Compound; Space group; System; Theory; Wave-like tunneling fraction of the lattice thermal conductivity at 300 K from the Boltzmann transport equation in r2SCAN with the mass of one element altered [%]; Relative weight of four-phonon processes in the scattering of heat-conducting phonons at 300 K after changing the mass of one atomic species (r2SCAN Boltzmann transport) [%]; Phonon mean free path at 50% cumulative lattice thermal conductivity at 300 K (BTE, r2SCAN, one element's mass changed) [nm]; r2SCAN phonon thermal conductivity in the a direction at 300 K from Boltzmann transport theory with one element's mass artificially altered [W/m-K]; b-direction κ_ph at 300 K from the Peierls–Boltzmann equation at the r²SCAN level, with one element assigned a different atomic mass [W/m-K]; κ_ph ∥ c (300 K, phonon BTE, DFT-r2SCAN, modified mass for one element) [W/m-K]
ordered Ge0.9Si0.1; I-4; temperature: 300, mass of: Si, mass: 72.6; Boltzmann equation in r2SCAN, with Si's mass set to 72.6; 0.65; 7.0; 311.0; 53.54; 53.54; 51.30
W2Si3As3SeS3; P-6; temperature: 300, mass of: W, mass: 96.0; Boltzmann equation in r2SCAN+D4, with W's mass set to 96; 0.63; 7.5; 268.3; 86.17; 86.17; 1.43
CuAu-ordered Ga0.5Al0.5N; -; temperature: 300, mass of: Ga, mass: 27.0; Boltzmann equation in r2SCAN, with Ga's mass set to 27; 0.00; 2.0; 182.4; 239.83; 239.83; 230.04
ZnCuTmS3; R3m; temperature: 300, mass of: Cu, mass: 23.0; Boltzmann equation in r2SCAN+rVV10, with Cu's mass set to 23; 1.77; 9.3; 133.9; 9.92; 9.92; 7.41
LiCuBeSiS4; I-4; temperature: 300, mass of: Cu, mass: 7.0; Boltzmann equation in r2SCAN, with Cu's mass set to 7; 0.41; 9.2; 170.1; 23.93; 23.93; 29.90
sulvanite-type copper vanadium telluride; P-43m; temperature: 300, mass of: V, mass: 180.9; Boltzmann equation in r2SCAN, with V's mass set to 180.9; 0.81; 8.9; 109.1; 5.82; 5.82; 5.82
Hf4O5N2; I4cm; temperature: 300, mass of: Hf, mass: 91.2; Boltzmann equation in r2SCAN, with Hf's mass set to 91.2; 14.70; 4.3; 86.9; 7.22; 7.22; 7.71
Zn4Te3Se; P-43m; temperature: 300, grain: 50, mass of: Se, mass: 127.6; Boltzmann equation in r2SCAN+rVV10, with Se's mass set to 127.6; 1.31; 21.2; 311.7; 15.90; 15.90; 15.90
ordered Mg0.5Hg0.5Te; I-42d; temperature: 300, mass of: Hg, mass: 107.9; Boltzmann equation in r2SCAN+rVV10, with Hg's mass set to 107.9; 9.00; 37.0; 33.1; 1.00; 1.00; 0.97
zinc tin nitride (ZnSnN2); P-4m2; temperature: 300, mass of: Zn, mass: 24.3; Boltzmann equation in r2SCAN+rVV10, with Zn's mass set to 24.3; 0.15; 4.3; 252.2; 87.67; 87.67; 63.49
Be2SiAs2Te; I-4m2; temperature: 300, mass of: Be, mass: 65.4; Boltzmann equation in r2SCAN+rVV10, with Be's mass set to 65.4; 0.20; 6.9; 148.2; 36.97; 36.97; 20.86
Ga2SiS; I-42d; temperature: 300, mass of: S, mass: 14.0; Boltzmann equation in r2SCAN, with S's mass set to 14; 1.36; 10.5; 118.0; 14.78; 14.78; 15.49
B3 zinc oxide; -; temperature: 300, mass of: O, mass: 48.0; Boltzmann equation in r2SCAN, with O's mass set to 48; 0.62; 13.2; 50.9; 37.71; 37.71; 37.71
HfSnO4; Cmmm; temperature: 300, mass of: Sn, mass: 178.5; Boltzmann equation in r2SCAN, with Sn's mass set to 178.5; 0.99; 3.5; 72.7; 27.73; 27.55; 46.61
IrThSb; F-43m; temperature: 300, mass of: Ir, mass: 103.0; Boltzmann equation in r2SCAN, with Ir's mass set to 103; 7.33; 13.6; 8.4; 1.74; 1.74; 1.74
CdAcPO; P4/nmm; temperature: 300, mass of: Ac, mass: 138.9; Boltzmann equation in r2SCAN, with Ac's mass set to 138.9; 1.47; 10.3; 26.3; 8.43; 8.43; 3.36
spinel Rh2MgO4; -; temperature: 300, mass of: Rh, mass: 58.9; Boltzmann equation in r2SCAN, with Rh's mass set to 58.9; 1.22; 2.9; 147.8; 59.43; 59.43; 59.43
HfBeSe2; P63mc; temperature: 300, mass of: Be, mass: 29.0; Boltzmann equation in r2SCAN+rVV10, with Be's mass set to 29; 0.22; 3.6; 111.2; 19.34; 19.34; 11.70
silver metasilicate (Ag2SiO3); P212121; temperature: 300, mass of: Si, mass: 72.6; Boltzmann equation in r2SCAN, with Si's mass set to 72.6; 30.37; 12.7; 8.3; 1.77; 1.12; 1.41
orthorhombic-I HfO2; Pbca; temperature: 300, mass of: Hf, mass: 91.2; Boltzmann equation in r2SCAN, with Hf's mass set to 91.2; 4.43; 2.1; 54.2; 14.92; 12.29; 14.29
CdHgMg2S4; I-42m; temperature: 300, mass of: Cd, mass: 65.4; Boltzmann equation in r2SCAN, with Cd's mass set to 65.4; 4.09; 25.3; 16.4; 4.21; 4.21; 2.09
Zn3BeS4; P-43m; temperature: 300, mass of: Be, mass: 65.4; Boltzmann equation in r2SCAN, with Be's mass set to 65.4; 1.00; 11.1; 232.5; 25.07; 25.07; 25.07
aluminum arsenate (AlAsO4); Cmmm; temperature: 300, grain: 20, mass of: As, mass: 27.0; Boltzmann equation in r2SCAN, with As's mass set to 27; 0.57; 4.2; 48.3; 65.65; 32.31; 84.92
calcite-type gallium borate; R-3c; temperature: 300, mass of: Ga, mass: 27.0; Boltzmann equation in r2SCAN, with Ga's mass set to 27; 1.98; 4.0; 27.8; 27.84; 27.84; 28.47
PtSiS; P213; temperature: 300, mass of: Pt, mass: 58.7; Boltzmann equation in r2SCAN+rVV10, with Pt's mass set to 58.7; 0.29; 2.5; 112.9; 42.20; 42.20; 42.20
delafossite CuAlO2; R-3m; temperature: 300, mass of: Cu, mass: 6.9; Boltzmann equation in r2SCAN, with Cu's mass set to 6.9; 0.27; 9.4; 80.8; 58.41; 58.41; 70.52
ThAsH; P-6m2; temperature: 300, mass of: As, mass: 30.0; Boltzmann equation in r2SCAN, with As's mass set to 30; 0.03; 5.4; 150.5; 35.17; 35.17; 29.82
MnAlSi; I4mm; temperature: 300, grain: 20, mass of: Mn, mass: 186.2; Boltzmann equation in r2SCAN+rVV10, with Mn's mass set to 186.2; 0.39; 2.3; 61.4; 23.72; 23.72; 21.88
AlAcO3; Pm-3m; temperature: 300, mass of: Ac, mass: 27.0; Boltzmann equation in r2SCAN, with Ac's mass set to 27; 2.00; 8.0; 25.9; 26.23; 26.23; 26.23